First-principles data

SnNi3Cu2S6 in P1 by DFT (r2SCAN) => maximum local magnetic moment 1.15 μB, J_s 0.00 T